Computed values

Calculations on a C atom (in C4H10Al; bonded to 3 H and C; 3.9 Å above the adsorbate-free surface's top heavy atom) of reacted AlEt3 (split into C4H10Al (on Mo) and C2H5 (on Mo)) on bare Mo(110) (coverage 0.89 per nm²) with r2SCAN on r2SCAN+rVV10 geometries (remark: other products may be lower) yield a Bader charge of C (ground state) of 0.00 e, a Bader charge of C (with the core hole, counting its charge) of -1.08 e and an adsorbate's gain of Bader electrons with the core hole (which overstates the charge transfer) of 0.57.
With r2SCAN on r2SCAN+rVV10 geometries, we obtain for a C atom (in C3H11HfO6Ti; bonded to 3 H and O; one of 3 alike) of the adsorbed product of the step Hf-O-H* + Ti(OMe)4 → Hf-O-Ti(OMe)3* + MeOH (earlier: HfCl4 binds at O-H and loses Cl as HCl, then H2O replaces the grafted group's Cl with OH, releasing HCl (three times)) on hydroxylated α-cristobalite SiO2(101) (single silanols, 4.9 OH/nm²) (surface concentration Γ = 0.61 nm⁻²) (remark: the product may have lower forms) a Bader charge of C (ground state) of 0.55 e, a Bader charge of C (with the core hole, counting its charge) of -0.55 e, an adsorbate's gain of Bader electrons with the core hole (which overstates the charge transfer) of 0.07 and a range of the initial-state C 1s shifts over the like atoms (highest less lowest) of 0.45 eV.
With r2SCAN on r2SCAN+rVV10 geometries, we obtain for a C atom (bonded to 3 H and N; one of 2 alike) of intact adsorbed 1,3-dimethylimidazol-2-ylidene on Ru(0001) surface with a 1/4 ML p(2×2) oxygen adlayer in hcp hollow sites (surface concentration Γ = 0.99 nm⁻²) (remark: a bond of the surface opens) a Bader charge of C (ground state) of 0.29 e, a Bader charge of C (with the core hole, counting its charge) of -0.80 e and an adsorbate's gain of Bader electrons with the core hole (which overstates the charge transfer) of 0.60.
With DFT-r2SCAN, we obtain for an added carbon atom in amorphous Ta2N (in one cell, at the most stable site, with nearby atoms Ta 2.24, Ta 2.28, Ta 2.31, Ta 2.37, Ta 2.40, Ta 2.41, Ta 2.54 Å away) (remark: a learned potential made the glass) a Bader charge of C of -1.80 e, a rough partial volume of C of 0.8 Å³ and a largest displacement of a host atom (one of Ta) of 0.17 Å.
With r2SCAN on r2SCAN+rVV10 geometries, we obtain for a C atom (in C2H6FSi; bonded to 3 H and Si; one of 2 alike) of reacted SiMe3F (split into C2H6FSi (on Al and O) and CH3 (on Al)) on bare α-Al2O3(0001) (coverage 0.73 per nm²) (remark: other products may be lower) a Bader charge of C (ground state) of -0.76 e, a Bader charge of C (with the core hole, counting its charge) of -1.44 e, an adsorbate's gain of Bader electrons with the core hole (which overstates the charge transfer) of 0.10 and a range of the initial-state C 1s shifts over the like atoms (highest less lowest) of 0.05 eV.
Calculations on a C atom (in C3H7Cl2Si; bonded to 2 H, C and Si) of reacted Si(nPr)Cl3 (split into C3H7Cl2Si (on O) and Cl (on Hf)) on a-HfO2 with OH coverage of 6.7 nm⁻² (surface concentration Γ = 0.84 nm⁻²) with r2SCAN on r2SCAN+rVV10 geometries (remark: one small patch, and a learned potential made the glass; other products may be lower) yield a Bader charge of C (ground state) of -0.75 e, a Bader charge of C (with the core hole, counting its charge) of -1.42 e and an adsorbate's gain of Bader electrons with the core hole (which overstates the charge transfer) of 0.12.
Calculations on a C atom (in C12H13Ru; bonded to 2 H and 2 C; one of 2 alike) of reacted (benzene)(1,3-cyclohexadiene)ruthenium (split into C12H13Ru (on Al and Ru) and H (on Ru)) on bare RuAl (110) substrate (surface concentration Γ = 1.00 nm⁻²) with r2SCAN on r2SCAN+rVV10 geometries (remark: other products may be lower; the hole is probably overscreened in this small cell; a charge-transfer final state, so the main line may lie higher) yield a Bader charge of C (with the core hole, counting its charge) of -1.05 e and an adsorbate's gain of Bader electrons with the core hole (which overstates the charge transfer) of 0.82.
With r2SCAN on r2SCAN+rVV10 geometries, we obtain for a C atom (in C7H18NSi, which has no bond to the surface; bonded to 2 H and 2 C; one of 2 alike) of reacted trimethyl(pyrrolidino)silane (turned into C7H18NSi (with H from the slab, with no bond to the surface)) on TiN(111), with a full layer of O in the places of the next N, and H on one O in three (coverage 1.08 per nm²) (remark: an idealized termination; other products may be lower) a Bader charge of C (ground state) of 0.03 e and a range of the initial-state C 1s shifts over the like atoms (highest less lowest) of 0.30 eV.
With r2SCAN on r2SCAN+rVV10 geometries, we obtain for a C atom (bonded to 3 H and Al; one of 2 alike) of intact adsorbed AlMe2(OiPr) on bare NiAl(110) (coverage 1.08 per nm²) a Bader charge of C (ground state) of -0.68 e, a Bader charge of C (with the core hole, counting its charge) of -1.36 e, an adsorbate's gain of Bader electrons with the core hole (which overstates the charge transfer) of 0.36 and a range of the initial-state C 1s shifts over the like atoms (highest less lowest) of 0.07 eV.
Calculations on a C atom (bonded to 3 H and N; one of 6 alike) of intact adsorbed Al(NMe2)3 on clean (100) surface of silicon with p(2×2) ordering of buckled dimers (surface concentration Γ = 0.85 nm⁻²) with r2SCAN on r2SCAN+rVV10 geometries yield a Bader charge of C (ground state) of 0.24 e, a Bader charge of C (with the core hole, counting its charge) of -0.81 e, an adsorbate's gain of Bader electrons with the core hole (which overstates the charge transfer) of 0.22 and a range of the initial-state C 1s shifts over the like atoms (highest less lowest) of 0.59 eV.
Calculations on a vacancy–O defect pair (V_C–O_C) in 4H-silicon carbide (polytype 4H, defect charge 0, on two C sites with C–Si distances of 1.89 Å (×4) and 1.88–1.90 Å (×4), respectively) with DFT-r2SCAN (remark: the vacancy's electrons may be shared out unevenly) yield a Bader charge of C (one atom 3.7 Å from the defect's centre) of -2.74 e, a Bader charge of C (mean over 2 atoms 4.0 Å from the defect's centre) of -2.71 e, a Bader charge of C (one atom 4.1 Å from the defect's centre) of -2.68 e, a Bader charge of C (mean over 2 atoms 4.3 Å from the defect's centre) of -2.74 e and a Bader charge of C (one atom 4.7 Å from the defect's centre) of -2.71 e.
Calculations on a C atom (bonded to 2 O and C) of intact adsorbed acetic acid on a-InGaZnO4 with OH coverage of 6.9 nm⁻² (surface concentration Γ = 0.86 nm⁻²) with r2SCAN on r2SCAN+rVV10 geometries (remark: one small patch, and a learned potential made the glass; the surface is metastable, as it has a lower form; less sure, as electrons probably drifted into a level that the hole pulls down) yield a Bader charge of C (with the core hole, counting its charge) of 0.46 e and an adsorbate's gain of Bader electrons with the core hole (which overstates the charge transfer) of 0.37.
Calculations on a C atom (in C4H11NSi; bonded to 3 H and C; one of 2 alike) of the adsorbed product of the step N-SiH2(NEt2)* + H → N-SiH2(NEtCHMe)* + H2 (earlier: SiH2(NEt2)2 binds at N-H and loses NEt2 as HNEt2) on β-Si3N4(0001) (6.0 NH2/nm², 6.0 NH/nm²) (surface concentration Γ = 0.67 nm⁻²) with r2SCAN on r2SCAN+rVV10 geometries (remark: the product may have lower forms) yield a Bader charge of C (ground state) of 0.00 e, a Bader charge of C (with the core hole, counting its charge) of -1.09 e, an adsorbate's gain of Bader electrons with the core hole (which overstates the charge transfer) of 0.08 and a range of the initial-state C 1s shifts over the like atoms (highest less lowest) of 0.13 eV.
With r2SCAN on r2SCAN+rVV10 geometries, we obtain for a C atom (bonded to 2 H, and to 3 Ir of the surface) of intact adsorbed CH2 on Ir(111), with a quarter layer of O in fcc hollows (2×2) (coverage 0.98 per nm²) (remark: partly dissociated, with a bond stretched by over 18%; at best metastable, as a reacted form is lower) a Bader charge of C (ground state) of -0.35 e, a Bader charge of C (with the core hole, counting its charge) of -0.96 e and an adsorbate's gain of Bader electrons with the core hole (which overstates the charge transfer) of 1.09.